DFT results

* Ga2PAs (R3m), neutral Ga-on-P antisite (site 1 of 2), 32-atom cell, from the pure elements: DFT (PBEsol) formation energy 2.10 eV
* CaSrF$_4$ (R$\bar{3}$m, No. 166), neutral F self-interstitial (F$_\text{i}$), vs. pure elements, 24 atoms/cell: SCAN (remark: doubtful: it includes the strain energy of another functional's geometry) formation energy 0.47 eV
* Ta$_3$NbN$_4$O$_4$ (Cm, No. 8): HSE06@PBE theoretical maximum gap around the Fermi energy 3.376 eV, theoretical HOMO-LUMO gap 3.376 eV
* Li$_3$PS$_2$Se$_2$(110) slab (Fmm2, No. 42), film thickness 8.7 Å: HSE06@PBE (remark: doubtful: the step to a band edge, which was taken from another method's bands, may not hold here) theoretical minimum direct band gap 3.373 eV
* Zn$_5$S$_3$Se$_2$(11$\bar{2}$0) slab (R3m, No. 160), film thickness 5.8 Å: r2SCAN meta-GGA (remark: doubtful: it includes the strain energy of another functional's geometry) surface energy per unit area 0.49 J/m^2
* Al$_3$GaAs$_4$ (P$\bar{4}$3m, No. 215): mBJ theoretical electronic band gap 1.88 eV [measured: Ga0.25Al0.75As (alloy, F-43m): band gap = 2.0 eV (300 K, indirect, Schottky barrier photoresponse)]
* TiSi(100) slab (Cmmm, No. 65), film thickness 7.2 Å: DFT (PBE) work function φ 3.89 eV
* SnSiO$_4$ (Cmmm, No. 65): DFT (PBE) unit-cell edge length a 6.328 Å, unit-cell edge length b 6.506 Å, lattice parameter c 2.979 Å
* CsCl-type TiZn(110) slab, film thickness 11.0 Å: DFT (PBEsol) nearest-neighbor distance averaged over all atoms 2.683 Å, geometric slab thickness excluding atomic radii 8.800 Å, minimum atomic pair distance r$_{min}$ 2.683 Å
* bcc K(111) slab, film thickness 7.5 Å: DFT (PBEsol) surface energy per unit area 0.14 J/m^2 [measured: K (bcc, Im-3m): mean surface energy = 0.149 J/m²]
* Sb4S3Se3 (Pmc21), sheet, 1 layer: MACE-MPA-0+D3(BJ) (machine-learned potential) cleavage energy 0.59 J/m^2
* Sc$_3$Ga$_2$N$_5$(001) slab (C2/m, No. 12), film thickness 9.8 Å: DFT (PBEsol) electron affinity (EA) 4.34 eV
* Hf$_2$Pd (I4/mmm, No. 139): r²SCAN+D3(BJ) density of states within about 0.2 eV of the Fermi energy 0.552 states/eV per atom, Fermi-surface average of v$_F$ 5.188 10⁵ m/s
* β-Lu$_2$Si$_2$O$_7$(110) slab, film thickness 5.3 Å: DFT (PBE) electron affinity (EA) 2.85 eV
* CaSnO$_3$ (R$\bar{3}$, No. 148): r2SCAN meta-GGA formation energy from the elements -2.52 eV/atom
* CuPt-ordered In$_2$PAs(11$\bar{2}$0) slab, film thickness 8.5 Å: PET-MAD-S 1.6 (machine-learned potential) surface energy per unit area 0.63 J/m^2
* Al$_5$GaN$_6$(10$\bar{1}$0) slab (P31m, No. 157), film thickness 4.7 Å: DFT (PBEsol) surface energy per unit area 2.48 J/m^2
* TiNbO$_4$(100) slab (Cmmm, No. 65), film thickness 9.9 Å: DFT (PBEsol) work function φ 4.81 eV
* Li$_2$BaSi(100) slab (Pmmn, No. 59), film thickness 9.3 Å: DFT (PBE) electron affinity (EA) 2.59 eV
* HfTiO4 (I41/amd): DFT-LDA volume per atom 11.7 Å³/atom
* Ge$_3$Si(11$\bar{2}$0) slab (R3m, No. 160), slab thickness 7.9 Å, H-passivated: r2SCAN meta-GGA ionization potential (IP) 4.63 eV
* chalcopyrite CdGeP2 (I-42d): DFT (PBE) formation energy from the elements -0.13 eV/atom [measured: formation enthalpy = -97.2 kJ/mol]
* TiSnO$_4$(100) slab (Cmmm, No. 65), film thickness 10.0 Å: DFT (PBE) electron affinity (EA) 6.46 eV
* WS$_2$, neutral vacant S site (Va$_\text{S}$) in a sheet, supercell size: 36 atoms: DFT-LDA ionization potential (IP) 6.04 eV